First-principles data

compound; space group; method; auxiliary-field QMC cohesive energy E_coh [eV atom⁻¹]; relative correlation contribution to the cohesive energy [%]; observed
MgSO4; Cmcm; AFQMC on cohesion (with the RPA's size correction); 4.736; 41; MgSO4 (phase not stated): cohesive energy 2708.1 kJ/mol, or 4.6779 eV per atom (enthalpy of atomisation at 298 K)
cubic LiYRuH6; F-43m; AFQMC on cohesion (with the RPA's size correction); 3.60; 36; -